Computed values

| Crystal | Symmetry | System | Functional | Remark | ΔE_sub [eV] |
|---|---|---|---|---|---|
| ordered Mg0.8Zn0.2O | R-3m, rhombohedral | Ag incorporated on the Mg sublattice (AgMg) (site 2 of 2), 1 out of 16 | DFT (PBE) | doubtful: it includes the strain energy of another functional's geometry | 6.43 |
| BiSbTe2 | P3m1 | In substituting for Sb (site 3 of 3), 1 in 9 | PBE+D3(BJ) | doubtful | 0.45 |
| SrCu2Sb2 | Cmme | Ag substituting for Cu (5-fold site), 1 in 12 | vdW-DF-C09 | doubtful: it includes the strain energy of another functional's geometry | 0.12 |
| silver(I) oxide | P4_2/nnm, tetragonal | H incorporated on the O sublattice (HO), (001)-oriented, in-plane biaxial strain of -1.6%, 1 of 8 sites doped | DFT (PBE) | doubtful | 1.30 |
| Al6O | R-3m, rhombohedral | F incorporated on the O sublattice (FO), 1 out of 4 | SCAN | doubtful: it includes the strain energy of another functional's geometry | 1.74 |
| Mg4SSeTe2 | Amm2, orthorhombic | Br incorporated on the S sublattice (BrS), 1 out of 4 | DFT (PBE) | doubtful: it includes the strain energy of another functional's geometry | 1.24 |
| GeBi2Te4 | - | I incorporated on the Te sublattice (ITe) (3-fold site) in a sheet, 1 out of 16 | DFT-LDA | doubtful: it includes the strain energy of another functional's geometry | -0.15 |
| ordered Ge0.4Si0.6 | Imm2, orthorhombic | Sb incorporated on the Ge sublattice (SbGe) (site 2 of 4), 1 out of 12 | rev-vdW-DF2 | doubtful: it includes the strain energy of another functional's geometry | 1.08 |
| TiSn3S6Se2 | Cm, monoclinic | As incorporated on the Se sublattice (AsSe) (next to 2 Sn and 1 Ti), 1 out of 4 | DFT (PBE) | - | 1.64 |
| 2H-tungsten disulfide | - | Nb incorporated on the W sublattice (NbW), 1 out of 8 | PBE+D3(BJ) | - | -0.68 |
| dolomite-type MgCdC2O6 | - | Ga incorporated on the Mg sublattice (GaMg), 1 out of 4 | PBE+D3 | doubtful: it includes the strain energy of another functional's geometry | 4.35 |
| γ-GaSe | R3m | Hg substituting for Ga (site 2 of 2), 1 in 14 | r²SCAN+D3(BJ) | doubtful: it includes the strain energy of another functional's geometry | 1.48 |